Simulation summary

compound  system  theory  remark  infrared intensity per cell for polarization perpendicular to the surface [km/mol]
otherwise hydrogen-covered silicon (110) face  band of the antisymmetric stretch of H bonded to two Si (one mode per cell) at the reacting site after the step SiH2CH3* → SiH* + CH4(g) (at two bonded surface atoms (Si-SiH2CH3 and Si-H)), 1.3 nm² per periodic cell  r2SCAN+rVV10  not checked against measurements; this method's intensities are noisy on Si and Ge, and weak ones by twofold or more; the product may have lower forms  57
OH-terminated amorphous SiO$_2$ (4.1 OH nm⁻²)  band of the rock of CH3 bonded to C (the 2nd highest in wavenumber of 3 such; 3 modes per cell) at the reacting site before the step O-H* + O-Hf(NEtMe)3* → (O)2Hf(NEtMe)2* + HNEtMe (earlier: Hf(NEtMe)4 binds at O-H and loses NEtMe as HNEtMe), 1.5 nm² per periodic cell  rev-vdW-DF2  not checked against measurements; one small patch, and a learned potential made the glass  37
β-Si$_3$N$_4$(0001) with NH$_2$ and NH coverages of 6.0 and 6.0 nm⁻²  band of the bend of NH bonded to two Si (the higher in wavenumber of 2 such; one mode per cell) at the reacting site before the step N-H* + SiMe2(NMe2)2 → N-SiMe(NMe2)2* + CH4, 1.5 nm² per periodic cell  DFT-PBEsol  not checked against measurements  8.3
Ge(001)-2×1 with all other surface sites capped by H  band of the symmetric Ge-H stretch of GeH3 bonded to Ge (one mode per cell) at the reacting site before the step GeH3* → GeH* + H2(g) (at the two atoms of one dimer (Ge-GeH3 and Ge-H)), 2.6 nm² per periodic cell  DFT-PBEsol  not checked against measurements  30
hydroxylated α-Al$_2$O$_3$(0001) (15.3 bridging OH/nm²)  band of the O-H stretch of hydrogen-bonded OH bonded to two Al (the lower in wavenumber of 2 such; one mode per cell) at the reacting site after the step O-H* + MoCl5 → O-MoCl4* + HCl, 1.4 nm² per periodic cell  rev-vdW-DF2  not checked against measurements; the product may have lower forms  1.4